DFT results

At the hybrid DFT (HSE06) level, Zr2NiAu [Pmc21] shows a N(E) within ~0.2 eV of EF of 0.725 states/eV per atom. At the DFT (PBEsol) level, HfV5 [P2/m, #10] (lattice parameters set to TiV5 values) shows a N(E) within ~0.2 eV of EF of 1.630 states/eV per atom. At the MS2 level, Mn7Ge [Fm-3m, #225] shows a N(E) within ~0.2 eV of EF of 0.997 states/eV per atom, a spin polarization P close to the Fermi level of -53.20 % and a max. atomic spin moment ms of 3.708 Bohr magnetons. At the DFT (PBEsol) level, Sr2NiAuAl4 [Amm2, #38] (-2% biaxial strain parallel to (001)) shows a N(E) within ~0.2 eV of EF of 0.478 states/eV per atom and a mean in-plane stress σ∥ (positive = tensile) of -3.227 GPa.